Simulation summary

With B3LYP-D4/C-PCM, we obtain for the first intermediate in the aqueous cleavage of the Ge-N bond of GeF3-NHGe(OH)3 (a cluster model of the oxidised surface of a nitride of Ge) by HF2⁻ (3 further explicit waters, etchant at 1 mol/L, associative path; at this point: adduct) a Ge-N bond distance (bond to the leaving group) of 1.817 Å, an internuclear separation R(Ge–O) of the new bond of 1.863 Å and an angle between the newly bound group and the leaving group at the reaction center of 123 °.

With LAK on r²SCAN geometries, we obtain for a Ga atom (bonded to 4 O; to 5 O without the defect; 3.56 Å from the defect) at interstitial H (charge +1; as a hydroxyl; nearest metals Ga at 2.4 Å, Zn at 2.5 Å, Ga at 3.2 Å, Ga at 3.3 Å and In at 3.4 Å) in amorphous InGaZnO4 (cooled at 270 K/ps) (remark: such values missed their lab check; a learned potential made the glass) a ⁷¹Ga quadrupole coupling C_Q (eQV_zz/h) of 21.1 MHz.

With ωB97M-V/SMD//B3LYP-D4 with no outer waters and a literature proton hydration energy, we obtain for the aqueous equilibrium [La(C4H5O6)(H2O)7]²⁺ ⇌ [La(C4H4O6)(H2O)7]⁺ + H⁺ (ligand, in any protonation state: L-tartrate) (remark: this method missed its lab check; the method's mean absolute error on like measurements is 4.1 log units) an acid dissociation constant (pKa) at 25 °C of -2.2 and a standard reaction free energy ΔG° at 25 °C of -12.8 kJ mol⁻¹.

With transition-state theory on RPBE//r²SCAN+rVV10, we obtain for the reaction BCl3(g) + H* → BCl2* + HCl(g) (exchange with a surface group; the two bonds swap partners) at a surface Sn atom next to Ge on hydrogen-covered germanium (001) 2×1 surface (surface supercell of 2.56 nm²) (remark: not checked against measurements) a decadic logarithm of the rate per available site in 1/s, from the gas phase over the barrier, at 1 Torr and 300 °C of -12.0, a decadic logarithm of the rate per available site in 1/s, from the gas phase over the barrier, at 1 Torr and 400 °C of -9.8 and a decadic logarithm of the rate per available site in 1/s, from the gas phase over the barrier, at 1 Torr and 500 °C of -8.2.

Calculations on B at the coincidence interface of Cu(111) with N-terminated WC-type TaN(0001) (one solute atom per 0.66 nm², matched at 4:3 surface cells, rotated by 30°, TaN strained by -0.6% and -0.6%) with DFT-PBEsol (remark: the same calculation in r2SCAN missed its lab check; an idealized interface, with no sites tried inside the TaN; the fracture surfaces are metastable) yield a change in ideal work of separation per segregant atom, Rice-Wang thermodynamic model, segregant on the TaN fracture surface (negative if embrittling) of -1.43 eV.

With DFT-r2SCAN, we obtain for an O atom (neighbours In at 2.08 Å (which has 3 O), In at 2.12 Å (5 O), In at 2.26 Å (5 O), In at 2.52 Å (6 O); 2.87 Å from the defect) at an O vacancy (charge 0; the missing O was bonded to 4 In; nearest metals In at 1.4 Å, In at 2.1 Å, In at 2.2 Å, In at 2.5 Å and In at 3.8 Å) in amorphous oxide with a metal composition of In:Ga:Zn = 10:1:1 (remark: not checked against measurements; a learned potential made the glass; it may ionize in a larger cell; with the core hole its sign may differ) an O 1s BE shift (initial state only) vs. mean O BE of the defect-free film of -0.16 eV and an initial-state O 1s core-level binding energy shift relative to the same atom in the defect-free structure of -0.41 eV.

Calculations on the gas-phase formation of CrO2(OOH)Cl and HCl from CrO2Cl2 and H2O2 by protonolysis with ωB97X-D3(BJ) yield a Δ‡S at 298 K and 1 bar (singlet PES, referenced to separated reactants) of -174.3 J/(mol K) and a zero-point energy of the singlet transition state relative to the separated reactants of -1.2 kJ mol⁻¹.

With HSE06 on r²SCAN geometries, we obtain for a Zn atom (bonded to 4 O; 3.41 Å from the defect) at an O vacancy holding two H (charge 0; as two H on metals; the missing O was bonded to 2 Ga and 1 Zn; nearest metals Ga at 1.8 Å, Ga at 2.1 Å, Zn at 2.1 Å, Ga at 3.5 Å and Zn at 3.7 Å) in amorphous Ga-Zn oxide (Ga:Zn = 1:1) (remark: such values missed their lab check; a learned potential made the glass) a ⁶⁷Zn C_Q of 16.7 MHz.

Calculations on the aqueous cleavage of the Si-C bond of SiF3-CH=CH2 (a cluster model of a low-k film, as made or after a plasma) by acid hydrolysis with H3O⁺ (associative attack at 1 molar etchant, with 3 more water molecules included explicitly) with ωB97M-V/SMD//B3LYP-D4 (remark: this method missed its lab check; the change with temperature is unreliable; probably too high, as the hydronium must stay beside the bond) yield an overall free-energy barrier ΔG‡ (80 °C, largest climb from the reactants or any earlier minimum) of 160.3 kJ mol⁻¹, a log₁₀(k_TST/s⁻¹) per bond (80 °C, [etchant] = 1 M) of -10.9, an overall free-energy barrier ΔG‡ (160 °C, largest climb from the reactants or any earlier minimum) of 177.6 kJ mol⁻¹ and a log₁₀(k_TST/s⁻¹) per bond (160 °C, [etchant] = 1 M) of -8.5.

Calculations on a Si atom (bonded to 3 O and C) of intact adsorbed (3-aminopropyl)triethoxysilane on Ru(0001)-(2×2) with 0.25 ML of O in hcp sites (0.57 nm⁻² coverage) with RPBE ΔSCF on r²SCAN+rVV10 geometries (remark: its lab check passed, but had no case like this) yield a Si 2p3/2 core-level binding energy (CLBE, Fermi-level reference, aligned to one measured peak) of 102.32 eV.

With r²SCAN on r²SCAN+rVV10 geometries, we obtain for a C atom (in C2H6ClSi; bonded to 3 H and Si; one of 2 alike) of reacted SiMe2Cl2 (split into C2H6ClSi (on Hf and O) and Cl (on Hf)) on hydroxylated m-HfO2(-111) slab with 2.3 singly coordinated and 2.3 bridge-bonded OH groups per nm² of surface (0.76 nm⁻² coverage) (remark: other products may be lower) an atoms-in-molecules (AIM) charge on C in the ground state of -0.77 e, a Bader atomic charge q(C) in the core-hole final state, hole charge counted of -1.41 e, a core-hole-induced increase in the adsorbate's Bader electron count (overestimates CT) of 0.15 and a highest minus lowest initial-state C 1s core-level shift (CLS) among like atoms of 0.33 eV.

Calculations on (100) cleavage with Ge replacing Cu atoms at the fracture plane in Cu (Fm-3m) (Ge coverage 3.92 atoms nm⁻² or 1 per 4 primitive 1×1 cells, no net cell charge, cleavage through a 1.79 Å interlayer gap) with RPBE on rescaled r²SCAN geometries (remark: not checked against measurements) yield a change in the work of rigid separation from the pure host value, per germanium atom of -0.54 eV, an ideal cleavage strength (rigid separation, estimated at the opening where the r2SCAN stress peaks) of 16.3 GPa and an estimated change in peak cohesive stress (σ_max − σ_max,pure)/σ_max,pure at the r2SCAN peak-traction opening of -10.8 %.

Calculations on the aqueous cleavage of the Ga-O bond of Ga(OH)2(H2O)-OZn(OH)(H2O)2 (a cluster model of an oxide of In, Ga, Zn or Sn, such as IGZO or ITO) by oxalic acid (pathway other than the lowest located, new ligand first coordinates at the metal center, 3 additional waters treated explicitly, 1 molar etchant) with ωB97M-V/C-PCM//B3LYP-D4 (remark: this method missed its lab check; rough, as a constrained structure stands in for a saddle; the metal has fewer neighbors than in many solids, so may react far more easily than its film; the metal may hold too few waters; ωB97M-V's barriers on metals are below measured ones; forms with a further bridge, which can be much lower, were left out) yield an overall free-energy barrier ΔG‡ (25 °C, largest climb from the reactants or any earlier minimum) of 69.5 kJ mol⁻¹.

With PBE0-D3(BJ)/SMD//B3LYP-D4, we obtain for the aqueous cleavage of the Ge-N bond of Ge(OH)3-NHGeH3 (a cluster model of germanium oxynitride) by H2O2 (keeping its O-O bond) (associative attack at 1 molar etchant, with 3 more water molecules included explicitly) (remark: this method missed its lab check) a Gibbs free energy change for forming the third intermediate (adduct) from the isolated reactants at 25 °C of -2.4 kJ mol⁻¹, a TS4 Gibbs energy ΔG referenced to the separate reactants at 25 °C (Ge–N bond rupture) of 34.0 kJ mol⁻¹ and a ΔG of the product complex vs. separated reactants (25 °C) of -0.2 kJ mol⁻¹.

With DFT-r2SCAN, we obtain for an B atom occupying an Ru site in amorphous Ru46W28N26 (averaged over the different sites) (remark: not checked against measurements; a learned potential made the glass; some hops differ from the host atom's; only 1 site gave a value; sites were chosen for an easy hop of the host's atom) a vacancy binding energy, E_b, with a neighbouring Ru vacancy (positive if attractive) of -0.03 eV.

Calculations on aqueous [Ca(C3H2O4)(OH)(H2O)5]⁻ (capped trigonal prismatic, singlet, ligand bound by 1 carboxyl O; ligand, in any protonation state: malonate) with B3LYP-D4/C-PCM with no outer waters yield a d(Ca–O_carboxyl) of 2.355 Å, a length of the Ca–O(H) bond of 2.401 Å, a shortest Ca–O(aqua) bond length of 2.429 Å and a largest Ca–O_w bond distance of 2.515 Å.